We ran r²SCAN on a sheet of Cu2STe in P4mm (4 layers) and found that its density of electronic states g(E) within roughly 0.2 eV on either side of the Fermi level is 0.594 states/eV per atom. We ran HSE06@PBE on the (111) facet of cesium platinum iodide Cs₂PtI₆ in Fm-3m (19.5 Å film) and found that its valence band maximum below the vacuum level is 6.0 eV. We ran PBE+D3 on the (010) surface of Ga3AlS6 in Cm (5.5 Å film) (remark: doubtful: the cells may differ in a second way, such as a distortion that only some of them made, so their differences needn't come from the stated change) and found that its electron affinity χ is 4.3 eV. We ran GGA-PBE on the O3-type NaCrS₂(11-20) surface (3.5 Å film) and found that its magnetic moment per atom is 0.8 Bohr magnetons per atom. We ran HSE06@PBE on a 2D sheet of GeAsSe and found that its computed maximum gap around the Fermi energy is 2.583 eV and its computed occupied-unoccupied gap is 2.583 eV. When Rh2CoNiTi3Al in Amm2 is calculated with PET-OMat-S (machine-learned potential), the polycrystalline shear wave velocity is 2.176 km/s and the Debye temperature (elastic) is 304.4 K. When the (100) facet of hafnium oxide HfO₂ in P4₂/nmc (7.1 Å film) is calculated with GGA-PBE (remark: doubtful: it includes the strain energy of another functional's geometry), the surface formation energy is 1.0 J/m^2. We ran RPBE+D3 on the (11-20) surface of CuSi2P3 in P3m1 (7.5 Å film) and found that its work function is 4.8 eV. When the NiAs-type CrSb(11-20) surface (6.0 Å film) is calculated with GGA-PBE, the work function is 4.5 eV. We ran GGA-PBEsol on the intermetallic Co₂NiCu(100) surface in I4/mmm (6.9 Å film) and found that its magnetic moment per atom is 1.0 Bohr magnetons per atom. When a 2D sheet of cadmium chloride CdCl₂ in R-3m (2 layers) is calculated with rev-vdW-DF2, the valence band maximum below the vacuum level is 8.1 eV. We ran GGA-PBE on the (110) facet of niobium phosphide NbP in I4₁md (4.7 Å film) and found that its mean nearest-neighbour distance is 2.498 angstrom, its vertical distance between the film's topmost and bottommost nuclei is 3.802 angstrom and its closest atom–atom distance is 2.462 angstrom. We ran PET-OMat-S (machine-learned potential) on the (10-10) facet of cesium carbide CsC₈ in P6/mmm (4.3 Å film) and found that its surface formation energy is 1.9 J/m^2. When a neutral vacant Zn site (VZn) (site 1 of 3) in ordered Mg₀.₂₅Zn₀.₇₅O in P3m1 (32-atom cell, from the pure elements) is calculated with GGA-PBE, the defect formation energy is 5.4 eV. When a substitutional Cu impurity at the Zn site (CuZn) in B1 ZnO (1 in 16) is calculated with r²SCAN, the substitutional energy is 2.0 eV. We ran GGA-PBEsol on Hf3TiAuZn in Cm and found that its ρ_calc is 12.62 g/cm^3, its mean nearest-neighbour distance is 2.823 angstrom, its lattice parameter a is 11.51 angstrom, its b-axis lattice constant is 3.156 angstrom, its length of lattice vector c is 6.357 angstrom and its conventional-cell β is 105.4 degrees. When the (100) facet of titanium molybdenum nitride TiMoN in Imma (4.1 Å film) is calculated with r²SCAN, the density of electronic states g(E) within roughly 0.2 eV on either side of the Fermi level is 0.809 states/eV per atom. We ran PW91 on the intermetallic NbRu₂Al(110) surface in P4/mmm (4.4 Å film) and found that its work function is 4.6 eV. We ran GGA-PBE on the (110) surface of Fe2PtPd in Pmmm (6.5 Å film) and found that its density of electronic states g(E) within roughly 0.2 eV on either side of the Fermi level is 0.846 states/eV per atom and its highest spin moment of any atom is 3.041 μB. When a sheet of monoclinic InSe in C2/m (1 layer) is calculated with PBE+D3(BJ), the energy of cleavage is 0.5 J/m^2. We ran vdW-DF2 on a sheet of SnSb2Te4 in R-3m (1 layer) (remark: doubtful: it includes the strain energy of another functional's geometry) and found that its ΔH_f is -0.1 eV per atom. When a substitutional Bi impurity at the Pb site (BiPb) in a sheet of lead iodide PbI₂ (1 in 12) is calculated with GGA-PBEsol, the lattice parameter a is 4.591 angstrom, the height difference Δz between the highest and lowest atoms is 3.695 angstrom, the average bond length at the dopant site (6 nearest neighbors) is 3.153 angstrom and the per-atom area change ΔA/A_0 is 2.293 %. When AgTe₂Se in I4/mmm is calculated with GGA-PBE (remark: doubtful: it includes the strain energy of another functional's geometry), the ΔE_mix vs. Im-3m AgTe₃ and Im-3m AgSe₃ is -20.85 meV per atom. When orthorhombic NiGe in Pnma is calculated with GGA-PBE, the ΔH_f is -0.3 eV per atom.